DFT results

Crystal  Symmetry  Method  Computed excess of the least direct gap over the band gap by DD-RSH-CAM [eV]
Cd2Br3  P-3m1  DD-RSH-CAM with spin-orbit coupling  0.95
Cd2I6Sr  P-31m, #162  DD-RSH-CAM with spin-orbit coupling  0.00
Na5ICl4  I4/m  DD-RSH-CAM with spin-orbit coupling  0.00